Relaxed structures from a DFT study of Ga on Si's site at the Si core of the 30° Shockley partial in SiC (F-43m)

They can include metastable forms and reference structures, such as a clean host or a free molecule. Learned potentials proposed many of the starting structures, and made any amorphous part.

The defect in the perfect supercell (C288GaSi287, net moment 1 μB), relaxed in r2SCAN:
576
Lattice="16.0065 -15.0911 0 16.0065 15.0911 0 0 0 12.3218" pbc="T T T"
C 16.007 -13.204 0
Si 17.785 -12.577 0
C 12.449 -10.686 0
C 17.783 -10.691 0
Si 14.228 -10.06 0
Si 19.561 -10.063 0
C 8.892 -8.172 0
C 14.227 -8.174 0
C 19.558 -8.178 0.002
Si 10.671 -7.545 0
Si 16.006 -7.546 0.001
Si 21.337 -7.548 0
C 10.671 -5.658 0
C 16.004 -5.66 0.001
C 21.322 -5.662 0.012
Si 7.115 -5.03 -0.001
Si 12.45 -5.03 0
Si 17.783 -5.032 0.002
C 7.114 -3.144 0
C 12.45 -3.144 0
C 17.785 -3.145 0.001
C 23.122 -3.145 0.003
C 28.457 -3.141 -0.001
Si 3.557 -2.515 -0.001
Si 8.893 -2.515 0
Si 14.229 -2.516 0
Si 19.565 -2.517 0.001
C 3.557 -0.629 0
C 8.893 -0.63 0
C 14.229 -0.63 0
C 19.564 -0.629 0.001
C 24.894 -0.609 0.011
C 30.237 -0.626 0
Si 0.001 0.001 0
Si 5.335 -0.001 0
Si 10.671 -0.001 0
Si 16.007 -0.001 0
Si 21.344 -0.001 0.001
Si 26.678 0.006 -0.001
C 5.335 1.884 0
C 10.671 1.885 -0.001
C 16.007 1.885 -0.001
C 21.343 1.887 0.001
C 26.678 1.893 0.001
Si 7.114 2.513 0
Si 17.786 2.515 -0.001
Si 23.121 2.518 0.001
Si 28.457 2.518 0
C 7.112 4.397 0
C 17.786 4.401 -0.001
C 23.12 4.405 0
Si 19.564 5.031 -0.001
Si 24.899 5.032 0
C 8.89 6.913 0.001
C 19.564 6.917 -0.001
Si 10.671 7.542 0.003
Si 21.342 7.547 -0.001
C 21.343 9.433 -0.001
Si 12.452 10.062 0.002
C 17.786 11.947 -0.001
C 10.726 9.391 0.102
Si 15.117 -12.576 1.54
C 15.116 -10.689 1.54
C 20.452 -10.691 1.54
Si 11.56 -10.059 1.54
Si 16.895 -10.062 1.54
C 11.56 -8.173 1.54
C 16.893 -8.175 1.541
C 22.229 -8.176 1.541
Si 8.004 -7.544 1.54
Si 13.338 -7.545 1.541
Si 18.672 -7.547 1.542
C 8.004 -5.658 1.54
C 13.338 -5.659 1.541
C 18.666 -5.66 1.545
C 24.008 -5.66 1.544
Si 9.782 -5.03 1.54
Si 15.116 -5.031 1.541
Si 20.445 -5.032 1.545
Si 25.791 -5.032 1.546
C 4.447 -3.144 1.54
C 9.782 -3.144 1.54
C 15.117 -3.145 1.541
C 20.452 -3.144 1.543
C 25.788 -3.142 1.543
Si 6.225 -2.515 1.54
Si 11.561 -2.516 1.54
Si 16.896 -2.516 1.541
Si 22.234 -2.517 1.539
Si 27.565 -2.515 1.538
C 0.89 -0.628 1.54
C 6.225 -0.63 1.54
C 11.561 -0.63 1.54
C 16.896 -0.63 1.54
C 22.231 -0.628 1.543
C 27.567 -0.626 1.54
Si 2.668 0 1.54
Si 8.003 -0.001 1.54
Si 13.34 -0.002 1.54
Si 18.675 -0.001 1.54
Si 24.008 0.008 1.544
Si 29.345 0.001 1.539
C 2.668 1.886 1.54
C 8.003 1.884 1.54
C 13.34 1.884 1.539
C 18.675 1.886 1.54
C 24.008 1.894 1.544
C 29.345 1.888 1.54
Si 4.446 2.514 1.54
Si 9.781 2.513 1.54
Si 15.118 2.514 1.539
Si 20.453 2.515 1.54
Si 25.788 2.518 1.541
C 9.782 4.398 1.54
C 15.118 4.4 1.538
C 20.453 4.402 1.54
C 25.788 4.405 1.541
Si 6.224 5.029 1.54
Si 11.561 5.021 1.541
Si 16.896 5.03 1.539
Si 22.231 5.032 1.54
C 16.897 6.916 1.538
C 22.232 6.918 1.54
Si 8.003 7.546 1.538
Si 13.34 7.545 1.538
Si 18.675 7.546 1.539
C 13.354 9.431 1.549
C 18.676 9.432 1.539
Si 15.125 10.063 1.54
Si 20.454 10.061 1.539
C 15.119 11.948 1.539
Si 16.897 12.577 1.539
C 11.567 6.901 1.55
C 16.006 -13.205 3.08
Si 17.785 -12.576 3.08
C 12.449 -10.689 3.08
C 17.784 -10.69 3.081
Si 14.227 -10.061 3.081
Si 19.563 -10.061 3.08
C 8.892 -8.173 3.08
C 14.227 -8.174 3.081
C 19.562 -8.175 3.081
Si 10.671 -7.545 3.08
Si 16.005 -7.546 3.081
Si 21.342 -7.546 3.081
C 10.671 -5.659 3.08
C 16.003 -5.66 3.082
C 21.339 -5.66 3.083
Si 7.115 -5.03 3.08
Si 12.449 -5.031 3.081
Si 17.782 -5.031 3.083
Si 23.12 -5.031 3.081
C 7.115 -3.144 3.08
C 12.45 -3.145 3.08
C 17.784 -3.144 3.082
C 23.12 -3.144 3.083
C 28.457 -3.144 3.08
Si 3.558 -2.514 3.08
Si 8.893 -2.515 3.08
Si 14.229 -2.516 3.08
Si 19.564 -2.515 3.082
Si 24.899 -2.514 3.08
C 3.558 -0.629 3.08
C 8.893 -0.63 3.08
C 14.229 -0.631 3.08
C 19.563 -0.629 3.082
C 24.898 -0.626 3.083
C 30.235 -0.628 3.08
Si 0 0 3.08
Si 5.336 0 3.08
Si 10.671 -0.002 3.08
Si 16.007 -0.001 3.08
Si 21.342 0 3.081
Si 26.677 0.001 3.08
C 5.336 1.886 3.08
C 10.672 1.884 3.08
C 16.008 1.885 3.079
C 21.342 1.887 3.082
C 26.677 1.888 3.081
Si 7.114 2.515 3.08
Si 12.451 2.51 3.08
Si 17.786 2.515 3.08
Si 23.12 2.519 3.082
Si 28.456 2.515 3.08
C 7.114 4.401 3.081
C 12.453 4.394 3.082
C 17.786 4.401 3.079
C 23.119 4.405 3.082
Si 8.893 5.029 3.08
Si 14.229 5.027 3.079
Si 19.564 5.031 3.079
Si 24.899 5.032 3.081
C 8.892 6.915 3.081
C 14.232 6.914 3.08
C 19.565 6.917 3.079
Si 10.671 7.544 3.08
Si 16.009 7.545 3.078
Si 21.343 7.547 3.079
C 10.673 9.43 3.097
C 16.013 9.431 3.081
C 21.344 9.433 3.079
Si 12.45 10.061 3.079
Si 17.79 10.062 3.079
C 17.787 11.948 3.08
Si 14.228 12.576 3.079
Si 15.117 -12.576 4.621
C 15.117 -10.69 4.621
C 20.453 -10.69 4.621
Si 11.56 -10.06 4.621
Si 16.895 -10.061 4.621
C 11.559 -8.174 4.621
C 16.895 -8.175 4.621
C 22.231 -8.175 4.621
Si 8.003 -7.544 4.62
Si 13.338 -7.546 4.621
Si 18.674 -7.546 4.621
C 8.004 -5.658 4.62
C 13.337 -5.659 4.621
C 18.673 -5.66 4.622
C 24.008 -5.659 4.623
Si 9.782 -5.03 4.621
Si 15.116 -5.031 4.621
Si 20.453 -5.031 4.622
Si 25.787 -5.03 4.622
C 4.448 -3.143 4.62
C 9.782 -3.144 4.62
C 15.117 -3.145 4.621
C 20.453 -3.144 4.623
C 25.787 -3.143 4.623
Si 6.226 -2.515 4.62
Si 11.56 -2.516 4.621
Si 16.896 -2.516 4.622
Si 22.232 -2.516 4.622
Si 27.566 -2.515 4.621
C 0.89 -0.629 4.62
C 6.225 -0.629 4.62
C 11.561 -0.63 4.62
C 16.896 -0.629 4.621
C 22.231 -0.629 4.623
C 27.567 -0.628 4.621
Si 2.668 0 4.62
Si 8.004 0 4.62
Si 13.34 -0.003 4.62
Si 18.674 0 4.621
Si 24.01 0.001 4.622
Si 29.345 0 4.62
C 2.668 1.886 4.621
C 8.004 1.885 4.62
C 13.341 1.881 4.62
C 18.674 1.886 4.621
C 24.009 1.889 4.622
C 29.345 1.887 4.621
Si 4.446 2.515 4.621
Si 9.782 2.514 4.62
Si 15.118 2.513 4.619
Si 20.453 2.515 4.621
Si 25.788 2.516 4.621
C 9.783 4.4 4.62
C 15.12 4.399 4.619
C 20.453 4.402 4.621
C 25.788 4.403 4.621
Si 6.225 5.03 4.621
Si 11.562 5.026 4.619
Si 16.897 5.029 4.619
Si 22.231 5.033 4.62
C 11.564 6.912 4.62
C 16.899 6.915 4.619
C 22.231 6.919 4.62
Si 8.004 7.546 4.622
Si 13.34 7.545 4.617
Si 18.677 7.546 4.619
C 13.345 9.43 4.619
C 18.679 9.432 4.619
Si 15.121 10.061 4.618
Si 20.456 10.062 4.62
C 15.119 11.947 4.62
Si 16.897 12.576 4.62
C 10.674 9.43 6.148
C 16.006 -13.205 6.161
Si 17.785 -12.576 6.161
C 12.449 -10.689 6.161
C 17.785 -10.69 6.161
Si 14.227 -10.061 6.161
Si 19.563 -10.061 6.161
C 8.892 -8.173 6.16
C 14.227 -8.174 6.161
C 19.562 -8.175 6.161
Si 10.671 -7.545 6.161
Si 16.006 -7.546 6.161
Si 21.342 -7.546 6.162
C 10.671 -5.659 6.161
C 16.004 -5.66 6.161
C 21.341 -5.66 6.163
Si 7.115 -5.03 6.161
Si 12.449 -5.031 6.161
Si 17.783 -5.031 6.161
Si 23.122 -5.032 6.165
C 7.114 -3.144 6.161
C 12.45 -3.145 6.161
C 17.785 -3.144 6.162
C 23.121 -3.144 6.165
C 28.457 -3.144 6.16
Si 3.558 -2.514 6.16
Si 8.893 -2.515 6.161
Si 14.228 -2.516 6.161
Si 19.564 -2.515 6.162
Si 24.901 -2.516 6.165
C 3.558 -0.629 6.16
C 8.893 -0.63 6.161
C 14.229 -0.631 6.161
C 19.563 -0.629 6.162
C 24.899 -0.627 6.162
C 30.235 -0.628 6.16
Si 0 0 6.161
Si 5.336 0 6.161
Si 10.671 -0.001 6.161
Si 16.007 -0.001 6.161
Si 21.342 0 6.162
Si 26.678 0.001 6.162
C 5.336 1.886 6.161
C 10.672 1.884 6.16
C 16.007 1.885 6.161
C 21.342 1.887 6.161
C 26.677 1.888 6.161
Si 7.114 2.515 6.161
Si 12.451 2.51 6.159
Si 17.786 2.515 6.161
Si 23.12 2.518 6.16
Si 28.456 2.516 6.161
C 7.114 4.401 6.161
C 12.453 4.393 6.157
C 17.786 4.401 6.16
C 23.12 4.405 6.16
Si 8.893 5.03 6.161
Si 14.229 5.028 6.158
Si 19.564 5.031 6.16
Si 24.899 5.032 6.16
C 8.893 6.916 6.161
C 14.233 6.913 6.157
C 19.564 6.917 6.16
Si 10.673 7.543 6.159
Si 16.009 7.546 6.157
Si 21.343 7.547 6.16
C 16.015 9.431 6.156
C 21.343 9.433 6.16
Si 12.452 10.06 6.158
Si 17.79 10.061 6.158
C 17.787 11.947 6.16
Si 14.228 12.576 6.161
Si 15.117 -12.576 7.701
C 15.116 -10.689 7.701
C 20.452 -10.691 7.701
Si 11.56 -10.059 7.701
Si 16.895 -10.062 7.701
C 11.56 -8.173 7.701
C 16.894 -8.175 7.701
C 22.23 -8.176 7.702
Si 8.003 -7.544 7.701
Si 13.338 -7.545 7.701
Si 18.672 -7.547 7.701
C 8.004 -5.658 7.701
C 13.338 -5.659 7.701
C 18.669 -5.66 7.7
C 24.012 -5.66 7.705
Si 9.782 -5.03 7.701
Si 15.117 -5.031 7.701
Si 20.448 -5.031 7.7
Si 25.799 -5.037 7.696
C 4.447 -3.144 7.701
C 9.782 -3.144 7.701
C 15.117 -3.145 7.702
C 20.453 -3.144 7.703
C 25.79 -3.145 7.705
Si 6.225 -2.515 7.701
Si 11.56 -2.516 7.701
Si 16.896 -2.516 7.702
Si 22.235 -2.517 7.706
Si 27.567 -2.516 7.703
C 0.89 -0.628 7.7
C 6.225 -0.629 7.701
C 11.561 -0.63 7.701
C 16.896 -0.629 7.702
C 22.232 -0.628 7.702
C 27.567 -0.627 7.702
Si 2.668 0 7.701
Si 8.004 -0.001 7.701
Si 13.339 -0.002 7.701
Si 18.675 -0.001 7.702
Si 24.009 0.006 7.699
Si 29.345 0 7.702
C 2.668 1.886 7.701
C 8.003 1.885 7.701
C 13.34 1.884 7.701
C 18.675 1.886 7.702
C 24.008 1.893 7.699
C 29.345 1.888 7.701
Si 4.446 2.515 7.701
Si 9.782 2.514 7.701
Si 15.117 2.514 7.7
Si 20.453 2.515 7.702
Si 25.788 2.518 7.701
C 9.782 4.398 7.7
C 15.118 4.4 7.7
C 20.453 4.402 7.701
C 25.788 4.405 7.7
Si 6.225 5.03 7.702
Si 11.563 5.023 7.695
Si 16.896 5.03 7.7
Si 22.231 5.032 7.701
C 11.568 6.898 7.69
C 16.897 6.916 7.7
C 22.231 6.918 7.701
Si 8.004 7.545 7.704
Si 13.34 7.545 7.696
Si 18.675 7.546 7.7
C 13.358 9.431 7.689
C 18.677 9.432 7.7
Si 15.124 10.06 7.695
Si 20.454 10.062 7.7
C 15.12 11.948 7.7
Si 16.896 12.576 7.7
C 16.007 -13.204 9.241
Si 17.785 -12.577 9.241
C 12.45 -10.686 9.241
C 17.783 -10.691 9.241
Si 14.228 -10.06 9.241
Si 19.562 -10.063 9.242
C 8.892 -8.173 9.241
C 14.227 -8.174 9.241
C 19.558 -8.178 9.241
Si 10.671 -7.545 9.241
Si 16.006 -7.546 9.242
Si 21.338 -7.549 9.243
C 10.671 -5.659 9.241
C 16.005 -5.66 9.242
C 21.326 -5.662 9.237
Si 7.114 -5.03 9.241
Si 12.449 -5.03 9.242
Si 17.784 -5.031 9.242
Si 23.113 -5.038 9.247
C 7.114 -3.144 9.241
C 12.45 -3.144 9.242
C 17.785 -3.145 9.242
C 23.124 -3.146 9.246
C 28.457 -3.143 9.242
Si 3.557 -2.515 9.241
Si 8.893 -2.515 9.241
Si 14.229 -2.516 9.242
Si 19.565 -2.517 9.243
Si 24.904 -2.503 9.247
C 3.557 -0.629 9.241
C 8.893 -0.63 9.241
C 14.229 -0.63 9.242
C 19.564 -0.629 9.242
C 24.896 -0.612 9.236
C 30.236 -0.627 9.241
Si 0 0 9.241
Si 5.336 -0.001 9.241
Si 10.671 -0.001 9.241
Si 16.007 -0.001 9.241
Si 21.344 0 9.243
Si 26.679 0.006 9.242
C 5.335 1.884 9.241
C 10.671 1.885 9.241
C 16.007 1.886 9.241
C 21.343 1.887 9.242
C 26.678 1.893 9.241
Si 7.114 2.514 9.241
Si 12.45 2.514 9.241
Si 17.786 2.515 9.241
Si 23.121 2.518 9.241
Si 28.457 2.518 9.241
C 7.113 4.398 9.241
C 12.45 4.398 9.24
C 17.785 4.401 9.241
C 23.12 4.404 9.241
Si 8.892 5.032 9.241
Si 14.227 5.03 9.24
Si 19.564 5.031 9.241
Si 24.899 5.032 9.241
C 8.892 6.915 9.242
C 14.229 6.916 9.239
C 19.564 6.917 9.241
Si 10.676 7.546 9.225
Si 16.006 7.546 9.239
Si 21.342 7.547 9.241
C 10.725 9.393 9.157
C 16.009 9.432 9.24
C 21.343 9.433 9.241
Si 12.45 10.056 9.224
Si 17.786 10.061 9.24
C 17.786 11.947 9.241
Si 14.226 12.576 9.241
Si 15.119 -12.573 10.781
C 15.118 -10.687 10.782
C 20.447 -10.698 10.782
Si 11.56 -10.059 10.781
Si 16.896 -10.061 10.782
C 11.56 -8.173 10.781
C 16.894 -8.175 10.782
C 22.216 -8.195 10.783
Si 8.003 -7.544 10.781
Si 13.339 -7.545 10.782
Si 18.673 -7.547 10.782
Si 23.99 -7.549 10.78
C 8.004 -5.658 10.781
C 13.338 -5.659 10.782
C 18.669 -5.661 10.783
C 23.907 -5.703 10.791
Si 9.782 -5.03 10.781
Si 15.117 -5.031 10.782
Si 20.45 -5.033 10.784
Ga 25.78 -5.024 10.765
C 4.447 -3.144 10.781
C 9.782 -3.144 10.781
C 15.117 -3.145 10.782
C 20.453 -3.145 10.783
C 25.794 -3.034 10.79
Si 6.225 -2.515 10.781
Si 11.561 -2.516 10.782
Si 16.897 -2.516 10.782
Si 22.235 -2.518 10.784
Si 27.562 -2.495 10.779
C 0.889 -0.629 10.781
C 6.225 -0.63 10.781
C 11.561 -0.63 10.781
C 16.896 -0.63 10.782
C 22.232 -0.628 10.783
C 27.579 -0.607 10.782
Si 2.667 -0.001 10.781
Si 8.003 -0.001 10.781
Si 13.339 -0.001 10.781
Si 18.676 -0.001 10.782
Si 24.011 0.005 10.784
Si 29.35 0.01 10.781
C 2.666 1.883 10.781
C 8.003 1.885 10.781
C 13.34 1.884 10.781
C 18.675 1.886 10.782
C 24.009 1.892 10.782
C 29.35 1.895 10.781
Si 4.444 2.511 10.781
Si 9.781 2.515 10.781
Si 15.117 2.515 10.781
Si 20.454 2.515 10.782
Si 25.789 2.518 10.782
C 9.781 4.399 10.781
C 15.118 4.401 10.78
C 20.453 4.402 10.781
C 25.788 4.405 10.782
Si 6.218 5.022 10.782
Si 11.559 5.031 10.779
Si 16.895 5.031 10.78
Si 22.231 5.032 10.781
C 11.56 6.915 10.78
C 16.896 6.917 10.78
C 22.231 6.918 10.781
Si 13.335 7.548 10.779
Si 18.674 7.546 10.78
C 13.339 9.432 10.779
C 18.676 9.432 10.78
Si 15.115 10.062 10.778
Si 20.454 10.061 10.781
C 15.118 11.948 10.781
Si 16.895 12.576 10.78
Si 23.107 -5.038 12.319
Si 24.902 -2.499 12.318
Si 12.45 2.513 12.32
C 12.45 4.398 12.32
Si 8.891 5.03 12.32
Si 14.227 5.03 12.32
C 14.229 6.916 12.32
Si 16.006 7.546 12.32
C 16.009 9.432 12.32
Si 17.786 10.061 12.32
Si 14.227 12.578 12.32
